Formula	Case	Method	Remark	log10 k_ads→TS (k in s⁻¹) at 100 °C	log10 k_ads→TS (k in s⁻¹) at 200 °C	log10 k_ads→TS (k in s⁻¹) at 300 °C	log10 k_ads→TS (k in s⁻¹) at 400 °C
SiO2(101) surface (α-cristobalite) bearing 4.9 OH/nm² as single silanols	reaction O-AlMeCl* + OH → O-AlCl(OH)* + Me (ligand's substitution by a radical; following O-H* + AlMe2Cl → O-AlMeCl* + CH4; the grafted Al is bonded to one O and one OH of the surface), periodic surface cell, 1.63 nm²	transition-state theory on ωB97M-V//r²SCAN+rVV10	not checked against measurements; a barrierless path may exist; the saddle may be that of another motion; the surface has already gained unpaired spins	8.3	8.9	9.3	9.5